Computed values

Crystal, System, Theory, Remark, Activation free energy at 25 °C (largest rise from the reactants or any earlier minimum) [kJ/mol], log10 of the Eyring rate constant per bond (s⁻¹) at 25 °C and 1 M etchant
OH⁻-induced splitting of Si(CH2SiH3)(OH)2-NHSiH3 (SiCN model cluster) at its Si–N bond under aqueous conditions, "extra explicit waters: 3, etchant: 1 M, mechanism: associative", LC-ωPBE-D3(BJ)/SMD//B3LYP-D4, this method missed its lab check; ωB97M-V's Si-N barriers are far below those from measured etch rates, 74.0, -0.2